Calculations on Ru(CO)4 adsorbed on the Ru(0001) surface with rev-vdW-DF2 (remark: some starts fell apart, so it may be short-lived) yield a minimum Ru-Ru bond length between adsorbate and surface of 2.66 Å, a nearest-neighbour C_ads–Ru_surf distance of 2.03 Å, a nearest-neighbour O_ads–Ru_surf distance of 2.21 Å, a longest Ru–C bond in the adsorbed species of 1.96 Å, a longest C–O bond in the adsorbed species of 1.25 Å and an intramolecular Ru–O bond length of the adsorbed species of 2.23 Å.